Benchmark for KMo3Te3 (P63/m)

Lattice constant c: calculated: PBEsol 4.562 Å; r2SCAN 4.601 Å; LDA 4.534 Å | lab: 4.6 Å
Lattice constant a: calculated: PBEsol 9.568 Å; LDA 9.391 Å | lab: 9.6 Å; 9.597 Å